crystal	symmetry	case	functional	remark	result
gas-phase ion-pair process e⁻ + Fe(CO)(NO) → Fe(CO)⁺ + NO⁻ + e⁻	-	-	B2GP-PLYP-D3(BJ)//ωB97X-D3(BJ)	not checked against measurements	reaction threshold energy from thermochemistry at 0 K 8.05 eV
Nb2N (niobium subnitride)	No. 162	Cu interstitial migration	r²SCAN	not checked against measurements	in-plane migration barrier, (001) plane 1.44 eV; Em (3D), upper bound 2.75 eV; dissolution energy of Cu at the rate-limiting saddle point (reference: bulk copper) 5.49 eV
gas-phase ion-pair formation e⁻ + GaMe2(NHMe) → GaMe2⁻ + NHMe⁺ (rearranged) + e⁻	-	-	r2SCAN-D4//ωB97X-D3(BJ)	not checked against measurements	reaction threshold energy from thermochemistry at 0 K 8.75 eV
Q³ α-cristobalite SiO2(101) surface (4.9 SiOH nm⁻²)	-	band of the bend of OH bonded to Si (mixed with the motion of the slab's own bonds; one mode per cell) at the reacting site before the step O-MoCl4* + H2O → O-MoCl3(OH)* + HCl (earlier: MoCl5 binds at O-H and loses Cl as HCl), 1.6 nm² per periodic cell	r2SCAN+rVV10	-	proportion of the band due to the named motion 65 %
reaction Ir(CH2CHCHCH2)* + O* → Ir* + CH2CHCH(CH2)O* on Ir(111)	-	-	optB88-vdW//rev-vdW-DF2	this method puts whole depositions too far uphill	ΔEr (each adsorbed species calculated separately) 0.85 eV
polar orthorhombic (Pca21) Hf0.5Zr0.5O2 with Mg on 3.12% of the cation sites and compensating vacancies on 1.56% of the O sites	-	(111) film at +3% biaxial strain, one quasi-random Zr16Hf15MgO63 cell, lowest unconstrained path found for polarization reversal in 32 formula units	LDA	not checked against measurements	activation barrier for ferroelectric switching 23.6 meV per formula unit
gas-phase dissociative ionization e⁻ + WO2(NMe2) → WO(NMe2)⁺ + O + 2 e⁻	-	-	CCSD(T)//ωB97X-D3(BJ)	not checked against measurements; a ground state's spin is unsure	reaction threshold energy from thermochemistry at 0 K 14.66 eV
SrHg2	No. 74	structure optimized with r2SCAN, axes chosen so that c > b > a	HSE06 + Boltzmann transport with a constant mean free path	the same calculation in r2SCAN missed its lab check; a component's sign depends on the scattering that is assumed	weak-field ordinary Hall coefficient at 295 K with the magnetic field along the a axis 0.232 ×10⁻¹⁰ m³/C; initial slope dρ_H/dB of the ordinary Hall resistivity for B ∥ b at 295 K (negative if electron-like) 9.09 ×10⁻¹⁰ m³/C; initial slope dρ_H/dB of the ordinary Hall resistivity at 295 K for B ∥ c (negative if electron-like) -0.117 ×10⁻¹⁰ m³/C; direction-averaged initial slope dρ_H/dB of the ordinary Hall resistivity at 295 K (negative if electron-like) 3.07 ×10⁻¹⁰ m³/C
monoclinic HfO2	P21/c	interstitial Hf, net spin 0 μB at charge +4 and 1 μB at charge +3	HISS	an unsure charge correction; this method missed its lab check	transition level (3+/4+) above Ev 3.85 eV; transition level (3+/4+) below Ec 2.73 eV
a-TiO2 with an OH site density of 4.1 sites/nm²	-	reaction O-[C5H13O2Si]* + MoCl5 → O-MoCl4* + [C5H13O2Si]Cl at a full inhibitor layer of trimethoxy(propyl)silane (bound by Si(nPr)(OMe)3 + H* → SiC5H13O2* + CH4O; 2.0 per nm²), cell footprint 1.46 nm², gas pressure set to 10 Pa	transition-state theory on rev-vdW-DF2//r2SCAN+rVV10	not checked against measurements; an unconfirmed saddle; one patch of a glass that a learned potential made; with estimated vibrations	log10 of the site-normalized net reaction rate in s⁻¹ at 250 °C, with competing channels neglected -10.5; log10 of the site-normalized net reaction rate in s⁻¹ at 400 °C, with competing channels neglected -8.5; log10 of the site-normalized net reaction rate in s⁻¹ at 550 °C, with competing channels neglected -7.2
aqueous cleavage of the Si-Cl bond of Si(SiH3)3-Cl (a cluster model of silicon after a halogen's etch) by water (helped by F⁻)	-	microsolvated by 3 additional H2O, c(etchant) = 1 mol/L, direct path without an adduct	ωB97M-V/SMD//B3LYP-D4	this method missed its lab check	ΔE_elec of the reactant complex vs. separated reactants -36.7 kJ mol⁻¹; product complex (PC) electronic energy relative to infinitely separated reactants -71.4 kJ mol⁻¹
an isolated pair of neutral Al and Si atoms	-	lowest electronic state found, relative to the separate atoms	scalar-relativistic r2SCAN	not checked against measurements	E_int at R = 0.4 Å 883.4 eV; E_int at R = 0.45 Å 683.1 eV; E_int at R = 0.5 Å 529.1 eV; E_int at R = 0.6 Å 299.1 eV; E_int at R = 0.7 Å 176.3 eV; E_int at R = 0.8 Å 109.8 eV
reaction MoI* + H* → Mo* + HI* on Si-terminated hexagonal MoSi2(10-11)	-	-	harmonic transition-state theory on optB88-vdW//rev-vdW-DF2	the same calculation in rev-vdW-DF2 missed its lab check on barriers	200 °C forward rate constant per site at unit coverages, log10(k/s⁻¹) -11.7; 300 °C forward rate constant per site at unit coverages, log10(k/s⁻¹) -7.2; 400 °C forward rate constant per site at unit coverages, log10(k/s⁻¹) -4.0; log10 of the reverse reaction rate per site in s⁻¹ at unit coverages and 300 °C 11.2
β-Si3N4	P63/m	Pd on Si's site, net spin 2 μB at charge 0 and 3 μB at charge -1	r²SCAN	the spin is unsure	total mass-weighted distortion ΔQ (0/-1) 2.14 amu^½ Å; largest atomic displacement between the 0 and -1 charge states 0.18 angstrom
ZnO (zinc monoxide)	No. 186	Fe solute atom at an Zn lattice site near the I2 SF on (0001), q = +1	r²SCAN	not checked against measurements	dopant segregation energy at the site closest to the fault plane, taken from the side of the polar fault with the lower dopant energy, negative values meaning segregation is favored 0.106 eV; dopant segregation energy at the most favorable site near the fault, taken from the side of the polar fault with the lower dopant energy, negative values meaning segregation is favored 0.003 eV
free-standing (101) slab of polar orthorhombic (Pca21) Hf0.5Zr0.5O2 with 4 cation layers	-	3 H2O adsorbed per side and 1 H⁺ moved to the negative side from the positive side for every 37 Å², alternately stacked Hf and Zr planes, polar direction parallel to c	r2SCAN+rVV10	not checked against measurements	polar displacement at the film center normalized to the bulk value (along the bulk polar direction) 107 %; size of the in-plane polar shift between the cation and anion sublattices in the middle of the film 0.219 angstrom; surface-normal component of the polar displacement at mid-thickness (cations vs. anions, toward the positive face) 0.221 angstrom
the gas-phase dissociative ionization e⁻ + FNO → NF⁺ + O + 2 e⁻	-	-	CCSD(T)//ωB97X-D3(BJ)	not checked against measurements	reaction threshold energy from thermochemistry at 0 K 17.93 eV
wet-etch step in which aqueous OH⁻ breaks the Ge-Si bond of the SiGe cluster model Ge(GeH3)2(OH)-SiH3	-	plus 3 explicit H2O, etchant conc. 1 M, proceeding associatively	ωB97M-V/C-PCM//B3LYP-D4	this method missed its lab check; ωB97M-V's barriers for Ge and SiGe are far above those from measured etch rates	maximum Gibbs energy rise from the reactants or any minimum to a later transition state at 25 °C 84.8 kJ mol⁻¹; common logarithm of the transition-state theory (TST) rate per bond per second in 1 molar etchant at 25 °C -2.1
aqueous half-reaction [MoO2F2(H2O)2] + e⁻ ⇌ [MoOF2(OH)2]⁻ + H2O	-	-	PBE0-D3(BJ)/SMD//B3LYP-D4 with no outer waters and a literature proton hydration energy	the same calculation in ωB97M-V/SMD missed its lab check; the method's mean absolute error on like measurements is 0.38 V	standard electrode potential vs SHE 0.14 V
gaseous MoO2Cl2	-	N2 bath gas at 100 Pa, reactant at 10 Pa	ωB97M(2)//PBE0-D3(BJ)	not checked against measurements	log10 of the monomeric fraction of all formula units in equilibrium at 100 °C 0.0; log10 of the monomeric fraction of all formula units in equilibrium at 200 °C 0.0; log10 of the monomeric fraction of all formula units in equilibrium at 300 °C 0.0; log10 of the monomeric fraction of all formula units in equilibrium at 400 °C 0.0
gas-phase dissociative electron attachment e⁻ + Ir(Me-amd)2 → Ir(Me-amd) + Me-amd⁻	-	Me-amd: N,N'-dimethylacetamidinato	r2SCAN-D4//ωB97X-D3(BJ)	not checked against measurements	reaction threshold energy from thermochemistry at 0 K 3.46 eV
Ge	Fd-3m	Te on Ge's site at the extrinsic stacking fault on (111), charge 0	r2SCAN (VASP)	-	Q_Bader(Te), site nearest the fault plane -0.2 e; d_min(Te–Ge) at the site closest to the fault plane 2.677 angstrom; Te off-site displacement (site nearest the fault plane) 0.20 angstrom; Bader charge of Te far from the fault -0.2 e; smallest tellurium–germanium separation well away from the fault 2.749 angstrom; off-site shift Δr(Te) at a site remote from the fault 0.01 angstrom
gaseous GaBr3(NCMe)⁺	-	doublet, cation of: (acetonitrile)tribromogallium	ωB97X-D3(BJ)	-	zero-point vibrational energy 1.367 eV
Al substituting for Sc at the Σ5 (310)[001] symmetric tilt grain boundary in L12 Al3Sc	-	0.95 solute atoms per nm²	LAK + Landauer transport	the same calculation in r2SCAN missed its lab check on pure metals' clean boundaries; may not be converged	segregation-induced change in GB specific resistance -0.080 fΩ m²; areal resistance 1.73 fΩ m²; average probability of electron reflection 50.0 %; G/A (Landauer) 0.2887 ×10¹⁵ S/m²
gaseous BCl2(O2CH)⁺	-	doublet, cation of: dichloro(formato)borane	ωB97X-D3(BJ)	-	shortest center-to-ligand B-Cl distance 1.681 angstrom; maximum B–Cl distance (central atom to ligand) 1.772 angstrom; shortest center-to-ligand B-O distance 1.410 angstrom; maximum B–O distance (central atom to ligand) 2.707 angstrom; Cl–B–Cl angle 124 °; Cl-B-O bond angle (min.) 57 °
bare Ru(0001)	-	reaction [C4H9S]* + Ru(EtCp)(dmpd) → dmpd* + [C4H9S]Ru(EtCp) (Ru(EtCp)(dmpd) = (2,4-dimethylpentadienyl)(ethylcyclopentadienyl)ruthenium) at a full inhibitor layer of butanethiol (bound by BuSH → C4H9S* + ½ H2; 5.7 per nm²), less one molecule per cell,, 1.57 nm² cell, gas at 10 Pa	transition-state theory on rev-vdW-DF2//r2SCAN+rVV10	not checked against measurements; a higher saddle may lie on the way; from a constrained structure, not a true saddle; with estimated vibrations	base-10 logarithm of the unimolecular rate constant from the adsorbed state in s⁻¹ at 250 °C -18.3
the reaction RhF6(g) + 7 AlI3(g) → RhAl(s) + 6 AlFI2(g) + 9/2 I2(g)	-	-	rev-vdW-DF2	this method missed its lab check, putting depositions too far uphill	ΔE_elec of reaction -8.57 eV; ΔrG at 200 °C, pi = 1 bar for every gas -10.37 eV; ΔrG at 300 °C, pi = 1 bar for every gas -10.73 eV; ΔrG at 400 °C, pi = 1 bar for every gas -11.08 eV
wurtzite gallium mononitride	-	Ni atom occupying a Ga lattice site, charge 0, spin 3/2, about C3v symmetry, nucleus: Ga with 4 N at 1.94 to 1.95 Å, 3.18 Å from the atom with the most spin, mean of 6 alike	HSE06	the isotropic part lacks core polarization	⁶⁹Ga isotropic hyperfine coupling -2.57 MHz; ⁶⁹Ga anisotropic hyperfine parameter b (A∥ = a + 2b) 0.86 MHz
OH⁻-induced rupture of the Si–Si bond in the model SiGeSn cluster Si(SiH3)(SnH3)(OH)-SiH3 in water	-	plus 3 explicit H2O, etchant conc. 1 M, proceeding associatively	ωB97M-V/C-PCM//B3LYP-D4	this method missed its lab check	G_rel of the reactant complex (RC) at 25 °C, with the infinitely separated reactants set to zero -21.4 kJ mol⁻¹; Gibbs free energy of the first transition state (Si-O bond formation and H transfer) relative to the separated reactants at 25 °C 29.0 kJ mol⁻¹; free energy of intermediate 1 (adduct) at 25 °C with respect to the separated reactants 14.3 kJ mol⁻¹; ΔG(IM2) relative to isolated reactants (bond cleaved, new group on central atom, T = 25 °C) -10.1 kJ mol⁻¹; free energy of the third activated complex (H transfer) relative to the sum of the individual reactant free energies at 25 °C -6.0 kJ mol⁻¹; relative Gibbs energy of the post-reaction complex (25 °C, separated reactants as zero) -104.7 kJ mol⁻¹
formation of [Zn(C2H3N)(H2O)5]²⁺ from [Zn(H2O)6]²⁺ and C2H3N in aqueous solution with release of H2O	-	ligand, in any protonation state: acetonitrile	r2SCAN-D4/SMD//B3LYP-D4 with 12 explicit outer waters	the same calculation in ωB97M-V/SMD missed its lab check; the method's mean absolute error on like measurements is 1.9 log units	lg K for complex formation at 25 °C 1.6
gas-phase dissociation S(OH)(OiPr)⁺ → S(OH) + OiPr⁺ (rearranged)	-	-	ωB97M-V//ωB97X-D3(BJ)	not checked against measurements	0 K dissociation energy 0.29 eV
the reaction RhCl(PF3)2* + AlH2* → Rh(PF3)2* + AlH2Cl* on Rh(111)	-	-	harmonic transition-state theory on RPBE//rev-vdW-DF2	a bond is so stretched that an adsorbate may be little more than its pieces	200 °C forward rate constant per site at unit coverages, log10(k/s⁻¹) 11.4; 300 °C forward rate constant per site at unit coverages, log10(k/s⁻¹) 11.7; 400 °C forward rate constant per site at unit coverages, log10(k/s⁻¹) 11.8; log10 of the reverse reaction rate per site in s⁻¹ at unit coverages and 300 °C 0.1